crystal & case & functional & remark & ¹⁷O C_Q [MHz] & quadrupole asymmetry parameter η \\
\hline
InGaZnO$_{4}$ (amorphous, quench rate = 3 K/ps) & O atom (bonded to 1 In and 2 Ga; 3.27 Å from the defect) at interstitial H (charge +1; as a hydroxyl; nearest metals Zn at 2.3 Å, In at 2.7 Å, In at 2.7 Å, In at 2.8 Å and Zn at 3.0 Å) & r2SCAN meta-GGA & such values missed their lab check; a learned potential made the glass & 4.83 & 0.64 \\